At the HSE06 hybrid DFT level, a neutral Si-on-Ni antisite in ScRuNiSi2 in I-4m2 (25-atom cell, from the pure elements) (remark: doubtful: it includes the strain energy of another functional's geometry) shows a ΔE_f of 1.72 eV. According to r2SCAN+SOC, a neutral Ir-on-Ga antisite in Zr4IrGa in P4/mcc, No. 124 (24-atom supercell, elemental reference states) has a ΔE_f of -0.44 eV. According to r2SCAN meta-GGA, a neutral Mo-on-vanadium antisite in Mo2VO6 in P4_2/mnm, No. 136 (36-atom supercell, elemental reference states) has a ΔE_f of 2.33 eV. According to HSE06 hybrid DFT, a neutral H interstitial defect in MnNi6Zn in P-6m2, No. 187 (24-atom supercell, elemental reference states) (remark: doubtful: it includes the strain energy of another functional's geometry) has a ΔE_f of -0.11 eV. At the r2SCAN meta-GGA level, a neutral missing Pd atom in lead palladium oxide in Imma, No. 74 (32-atom supercell, elemental reference states) shows a ΔE_f of 1.97 eV. According to SevenNet-0 (machine-learned potential), a neutral Cs interstitial in Cs2AgAs in Cmcm, No. 63 (32-atom supercell, elemental reference states) has a ΔE_f of 1.49 eV. At the LAK level, a neutral Pb interstitial in PbGe2F6 in C2/m, No. 12 (36-atom supercell, elemental reference states) (remark: doubtful: it includes the strain energy of another functional's geometry) shows a ΔE_f of 3.63 eV. According to MACE-MPA-0 (machine-learned potential), a neutral missing Al atom in Ti4Fe5Al in P4/mmm, No. 123 (40-atom supercell, elemental reference states) has a ΔE_f of 3.54 eV. According to SevenNet-0+D3(BJ) (machine-learned potential), a neutral Sn-on-Se antisite (site 1 of 4) in SnPtSe4 in P-3m1 (48-atom cell, from the pure elements) has a ΔE_f of -0.58 eV. According to PET-OMat-S (machine-learned potential), a neutral Si interstitial in BaSi6 in Cmcm (28-atom cell, Si-rich) has a ΔE_f of 1.89 eV. At the DFT (PBEsol) level, a neutral H interstitial defect in CsLaPbF6 in P3, No. 143 (27-atom supercell, elemental reference states) shows a ΔE_f of 1.88 eV. According to HSE06+D3(BJ), a neutral missing Br atom (next to 1 Cd and 2 Sn) in Cd2SnBr6 in C2/m, No. 12 (36-atom supercell, elemental reference states) (remark: doubtful: it includes the strain energy of another functional's geometry) has a ΔE_f of 3.05 eV. At the r2SCAN meta-GGA level, a neutral Ni-on-Fe antisite (next to 5 Ni and 7 Pt) in Fe3Pt4PdNi4 in Pm, No. 6 (24-atom supercell, elemental reference states) shows a ΔE_f of 0.64 eV. According to MACE-MPA-0 (machine-learned potential), a neutral missing Rh atom in Y5Rh2Au in Fmmm, No. 69 (32-atom supercell, elemental reference states) has a ΔE_f of 2.39 eV. At the DFT-LDA level, a neutral missing Ge atom (site 12 of 13) in SnGe13 in R3m, No. 160 (42-atom supercell, Sn-rich conditions) (remark: doubtful: it includes the strain energy of another functional's geometry) shows a ΔE_f of 2.47 eV. According to DFT (PBEsol), a neutral Sn-on-As antisite (site 1 of 2) in Sn2AsTe in P-3m1, No. 164 (36-atom supercell, elemental reference states) has a ΔE_f of 0.15 eV.